With r²SCAN+rVV10, we obtain for a wurtzite-type Ga₀.₆₇Sc₀.₃₃N(0001) capacitor with N-terminated TaN(111) electrodes at zero bias (film thickness 8 cation layers, ordered zigzag chains of the minor cation, B1-TaN constrained to the film's in-plane lattice, abrupt junctions, one domain, polarization towards the junction considered) (remark: not checked against measurements; the electrode is strained by up to 6.5%; an electrode reconstructed) an areal density of contacts from the film's Ga to the electrode's Ta of 3.5 per nm², a shortest length of contacts from the film's Ga to the electrode's Ta of 3.40 Å, a mean length of contacts from the film's Ga to the electrode's Ta of 3.40 Å, an areal density of contacts from the film's Sc to the electrode's Ta of 10.6 per nm², a shortest length of contacts from the film's Sc to the electrode's Ta of 3.47 Å and a mean length of contacts from the film's Sc to the electrode's Ta of 3.64 Å.